First-principles data

HSE06 on r2SCAN geometries gives an O atom (bonded to 3 In and 1 Zn; 2.75 Å from the defect) at an O vacancy holding two H (charge 0; as two H on metals; the missing O was bonded to 3 In and 1 Ga; nearest metals Ga at 1.7 Å, In at 2.1 Å, In at 2.3 Å, In at 2.6 Å and Zn at 3.4 Å) in amorphous InGaZnO4 (remark: such values missed their lab check; a learned potential made the glass) a ¹⁷O quadrupole coupling constant (C_Q) of 3.59 MHz.